compound, case, method, remark, C_Q (e²qQ/h) of ⁶⁷Zn [MHz], EFG tensor asymmetry
amorphous In-Zn oxide (In:Zn = 1:3), "Zn atom (bonded to 4 O; 3.10 Å from the defect) at interstitial H (charge -1; as H on metal; nearest metals Zn at 1.6 Å, In at 1.9 Å, Zn at 2.7 Å, Zn at 3.0 Å and Zn at 3.1 Å)", DFT (r2SCAN), "such values missed their lab check; a learned potential made the glass; usually not the lowest form at this charge; the sign means little, as η is near 1", -11.5, 0.91